DFT results

Crystal  Space group  System  Theory  Result
TbFe3(BO3)4  R32  (10-11) surface, ending in 2 O over Fe and, on the other side, ending in O over O and B  r2SCAN+U  mean E_surf 0.87 J m⁻²; energy of filled surface states above the top of the valence band 0.84 eV; mean tensile surface stress averaged over in-plane directions 2.3 N/m
(001)-oriented Ba2Ag3AlSn4 surface  P-4m2, No. 115  terminated by a half layer of Ba over Sn and, on the other side, terminated by a half layer of Ba over Ag  r2SCAN meta-GGA  mean E_surf 0.90 J m⁻²; mean tensile surface stress averaged over in-plane directions -0.1 N/m
(0001)-oriented LaRh3Si2 surface  P6/mmm, No. 191  terminated by 3 Rh over LaSi2 and, on the other side, terminated by LaSi2 over 3 Rh  r2SCAN meta-GGA  mean E_surf 2.04 J m⁻²; mean tensile surface stress averaged over in-plane directions 1.3 N/m
(0001)-oriented CaCu5-type SrCu5 surface  P6/mmm, No. 191  terminated by SrCu2 over 3 Cu and, on the other side, terminated by 3 Cu over SrCu2  r2SCAN meta-GGA  mean E_surf 1.26 J m⁻²; mean tensile surface stress averaged over in-plane directions 1.0 N/m
(111)-oriented MnInCr4S8 surface  F-43m, No. 216  terminated by a half layer of Cr over Mn and, on the other side, terminated by a half layer of Cr over In  r2SCAN meta-GGA  mean E_surf 0.77 J m⁻²; mean tensile surface stress averaged over in-plane directions 0.2 N/m
(011)-oriented CaLaPdAu surface  Amm2, No. 38  terminated by a half layer of Ca over Pd and, on the other side, terminated by a half layer of Ca over La  r2SCAN meta-GGA  mean E_surf 1.00 J m⁻²; mean tensile surface stress averaged over in-plane directions 0.6 N/m
(001)-oriented Hf2Ni3Rh3 surface  Pmmm, No. 47  terminated by NiRh over HfNi and, on the other side, terminated by HfNi over 2 Rh  r2SCAN meta-GGA  mean E_surf 2.57 J m⁻²; mean tensile surface stress averaged over in-plane directions 1.6 N/m
(110)-oriented Pt3Al surface  Pm-3m, No. 221  terminated by PtAl over 2 Pt and, on the other side, terminated by 2 Pt over PtAl  r2SCAN meta-GGA  mean E_surf 2.05 J m⁻²; mean tensile surface stress averaged over in-plane directions 1.0 N/m
(101)-oriented Sr11InSb9 surface  Iba2, No. 45  terminated by Sb over SrSb and, on the other side, terminated by Sr over Sr and Sb  r2SCAN+rVV10  mean E_surf 0.77 J m⁻²; mean tensile surface stress averaged over in-plane directions 0.5 N/m
(101)-oriented SrAg2GeSi surface  I4mm, No. 107  terminated by a half layer of Sr over Ag and Ge and, on the other side, terminated by a half layer of Sr over Ag and Si  r2SCAN meta-GGA  mean E_surf 0.95 J m⁻²; mean tensile surface stress averaged over in-plane directions 0.5 N/m
(10-11)-oriented Y9Al3O2 surface  P-3m1, No. 164  terminated by Y3Al3 over Y6O2 and, on the other side, terminated by Y6O2 over Y3Al3  r2SCAN meta-GGA  mean E_surf 1.05 J m⁻²; mean tensile surface stress averaged over in-plane directions 1.7 N/m
(10-11)-oriented Nb5Si3B surface  P63/mcm, No. 193  terminated by Nb2B over NbSi and, on the other side, terminated by NbSi over NbSi and NbSi  r2SCAN meta-GGA  mean E_surf 2.61 J m⁻²; mean tensile surface stress averaged over in-plane directions 2.0 N/m